Computed values

Within r2SCAN meta-GGA, NiAuIn2 (P-3m1) (remark: without LO-TO splitting) is found to have a highest-frequency Γ mode without LO–TO splitting of 219 cm^-1.

MgHf2Sn (P4/mmm) was studied in OFR2, where its electronic DOS in a window of about ±0.2 eV centered on the Fermi energy equals 0.724 states/eV per atom and its average v_F equals 4.595 10⁵ m/s.

MgHfPd2 (Fm-3m) (biaxial ε_∥ = +2%, (111) plane) was studied in PET-OMat-S (machine-learned potential), where its atomic volume equals 17.7 Å³/atom.

Within r2SCAN meta-GGA, low-cristobalite AlPO4 is found to have a min. optical phonon freq. at Γ (imag. as negative) of 55.13 cm^-1.